First-principles data

r²SCAN+rVV10 predicts that a (211)-oriented surface of half-Heusler LiMgSb (F-43m) has an E_surf of 0.81 J/m^2.

DFT (r2SCAN) gives a (103)-oriented surface of Pd2Ag (I4/mmm) an E_surf of 1.33 J/m^2.

DFT (r2SCAN) gives a (31-1)-oriented surface of Ni5Ge3 (C2/c) (no spin) an E_surf of 1.61 J/m^2.

DFT (r2SCAN) predicts that the (110) surface of Zr3Se (P42/n) has an E_surf of 1.43 J/m^2.

DFT (r2SCAN) predicts that a (100)-oriented surface of Hg4SeS3 (Pmn2_1) has an E_surf of 0.16 J/m^2.

DFT-PBEsol gives a (111)-oriented surface of LiMgPdSb (F-43m) an E_surf of 0.71 J/m^2.

DFT (r2SCAN) gives a (012)-oriented surface of Ti2Ta4Nb5 (P-1) an E_surf of 2.37 J/m^2.

DFT (r2SCAN) gives the (110) surface of Ga8Nb7PO32 (Cm) (remark: perhaps lowered by a distortion) an E_surf of 0.86 J/m^2.